Task: estimate the r²SCAN result for the AuIn$_{8}$ (100) surface (space group I4/mmm) (19.6 Å film).
Answer: D(E) averaged from about 0.2 eV below to about 0.2 eV above E$_{F}$ 0.367 states/eV per atom

Q: What does DFT-LDA give for the Cu$_{2}$Sc$_{2}$Sn (110) surface (space group Cmmm) (3.9 Å film) (remark: doubtful)?
A: The D(E) averaged from about 0.2 eV below to about 0.2 eV above E$_{F}$ is 1.086 states/eV per atom.

Q: What does HSE give for the Co$_{2}$Fe$_{7}$ (0001) surface (space group P-3m1) (7.3 Å film) (remark: doubtful: the cells may be in different spin or electronic states, so their differences needn't come from the stated change)?
A: The D(E) averaged from about 0.2 eV below to about 0.2 eV above E$_{F}$ is 0.277 states/eV per atom, the near-E$_{F}$ spin polarization is -3.67 % and the highest spin moment of any atom is 3.099 μB.

Task: estimate the r2SCAN+SOC result for the BiTi$_{2}$ (100) surface (space group I4/mmm) (6.1 Å film).
Answer: D(E) averaged from about 0.2 eV below to about 0.2 eV above E$_{F}$ 1.442 states/eV per atom

Task: estimate the HSE result for the (11-20) surface of Co2NiCu (space group P3m1) (4.9 Å film).
Answer: D(E) averaged from about 0.2 eV below to about 0.2 eV above E$_{F}$ 0.306 states/eV per atom, near-E$_{F}$ spin polarization -11.85 % and highest spin moment of any atom 2.099 μB

Task: estimate the HSE result for the (0001) surface of HfGe2 (space group P6222) (16.3 Å film) (remark: doubtful).
Answer: D(E) averaged from about 0.2 eV below to about 0.2 eV above E$_{F}$ 0.377 states/eV per atom

Task: estimate the HISS result for the AsTiZr (100) surface (space group I4/mmm) (5.6 Å film).
Answer: D(E) averaged from about 0.2 eV below to about 0.2 eV above E$_{F}$ 0.687 states/eV per atom

Task: estimate the r²SCAN result for the AlRu$_{2}$Ti (110) surface (space group P4/mmm) (4.3 Å film).
Answer: D(E) averaged from about 0.2 eV below to about 0.2 eV above E$_{F}$ 1.097 states/eV per atom

Q: What does r²SCAN give for Hf2NiAsP (space group P63/mmc)?
A: The D(E) averaged from about 0.2 eV below to about 0.2 eV above E$_{F}$ is 0.196 states/eV per atom.

Task: estimate the rev-vdW-DF2 result for the BiSbSc$_{2}$ (100) surface (space group Pbcm) (8.3 Å film).
Answer: D(E) averaged from about 0.2 eV below to about 0.2 eV above E$_{F}$ 0.242 states/eV per atom

Task: estimate the r²SCAN result for the (11-20) surface of Ta2Nb2CN (space group P3m1) (7.8 Å film).
Answer: D(E) averaged from about 0.2 eV below to about 0.2 eV above E$_{F}$ 0.670 states/eV per atom

Task: estimate the HSE result for the (110) surface of Mg4ScZn5 (space group P4/mmm) (6.9 Å film) (remark: doubtful: the cells may differ in a second way, such as a distortion that only some of them made, so their differences needn't come from the stated change).
Answer: D(E) averaged from about 0.2 eV below to about 0.2 eV above E$_{F}$ 0.426 states/eV per atom

Task: estimate the HSE result for the C$_{3}$Ti$_{3}$V (001) surface (space group Cmcm) (4.3 Å film).
Answer: D(E) averaged from about 0.2 eV below to about 0.2 eV above E$_{F}$ 0.194 states/eV per atom

Q: What does WC give for the AuCaZn$_{3}$ (100) surface (space group I4mm) (8.1 Å film)?
A: The D(E) averaged from about 0.2 eV below to about 0.2 eV above E$_{F}$ is 0.469 states/eV per atom.

Q: What does HSE give for the FeRh$_{3}$Sc$_{4}$ (100) surface (space group I4/mmm) (6.7 Å film)?
A: The D(E) averaged from about 0.2 eV below to about 0.2 eV above E$_{F}$ is 0.443 states/eV per atom, the near-E$_{F}$ spin polarization is -25.68 % and the highest spin moment of any atom is 2.740 μB.

Q: What does r²SCAN give for the Al$_{2}$Au$_{5}$Zn$_{2}$ (110) surface (space group C2/m) (8.2 Å film)?
A: The D(E) averaged from about 0.2 eV below to about 0.2 eV above E$_{F}$ is 0.309 states/eV per atom.